dichlorodioxomolybdenum(VI) (MoO$_{2}$Cl$_{2}$) in Cc, two-dimensional (2D) nanosheet, layer count 1; rVV10; cleavage energy 0.22 J/m²
ScBi$_{2}$SbTe$_{6}$ in Pm, two-dimensional (2D) nanosheet, 2-layer slab; r2SCAN+D3(BJ); cleavage energy 0.33 J/m²
SbSeCl in P3m1, two-dimensional (2D) nanosheet, 4-layer slab; rVV10; cleavage energy 0.44 J/m²
GaAlSeS in P$\bar{3}$m1, two-dimensional (2D) nanosheet, 2-layer slab; HSE06+D3; cleavage energy 0.19 J/m²
ZrSe2 in P63mc, sheet, 2 layers; r2SCAN+D3(BJ); cleavage energy 0.33 J/m²
MgSnGe2O6 in R3, sheet, 3 layers; vdW-DF2 (remark: doubtful: this method may have relaxed the cell to another structure than the given one); cleavage energy 0.36 J/m²
ordered Sn$_{0.8}$Ge$_{0.2}$Se$_{2}$ in C2/m, two-dimensional (2D) nanosheet, layer count 1; LDA; cleavage energy 0.21 J/m²
ZrSnS$_{3}$Se in Cm, two-dimensional (2D) nanosheet, layer count 1; rVV10; cleavage energy 0.35 J/m²
ScAgP2Se6 in P-31c, sheet, 1 layer; HSE06+D3; cleavage energy 0.21 J/m²
FeRhSe$_{2}$ in P$\bar{4}$m2, two-dimensional (2D) nanosheet, 2-layer slab; r2SCAN+D3(BJ); cleavage energy 0.51 J/m²
AuAlClBr$_{3}$ in P1, two-dimensional (2D) nanosheet, 2-layer slab; r2SCAN+D3(BJ); cleavage energy 0.21 J/m²
SnSSe in P6$_{3}$mc, two-dimensional (2D) nanosheet, 2-layer slab; LDA; cleavage energy 0.21 J/m²
Tl$_{2}$HfSe$_{3}$ in P2$_{1}$/m, two-dimensional (2D) nanosheet, layer count 1; rVV10; cleavage energy 0.59 J/m²
CaPb$_{2}$O$_{2}$Cl$_{2}$ in C2/m, two-dimensional (2D) nanosheet, 2-layer slab; r2SCAN+rVV10; cleavage energy 0.34 J/m²
Mo2Se3Te in P2/m, sheet, 3 layers; r2SCAN+D3(BJ); cleavage energy 0.45 J/m²
Mg3H4Si2O9 in P31m, sheet, 1 layer; rVV10; cleavage energy 0.63 J/m²